- Ta₁₆S₃₃ (R3m): r²SCAN+rVV10 exfoliation energy 15.2 meV Å⁻²
- NbSbS₄ (Cmm2): r²SCAN+rVV10 exfoliation energy 18.6 meV Å⁻², exfoliation energy per unit area without the van der Waals term 5.7 meV Å⁻²